Computed values

## O in place of one Ti atom 4.2 Å below the TiN(100) surface, O relaxes off the site
rev-vdW-DF2 results
remark: run without spin, though it may be magnetic
height of the oxygen atom over the uppermost atoms of the pristine surface: -3.48 Å
off-site displacement of O: 1.24 Å
minimum O–Ti interatomic distance: 1.92 Å
minimum O–N interatomic distance: 2.10 Å
net Bader charge of O: -0.92 e
maximum relaxation distance of any host atom: 0.48 Å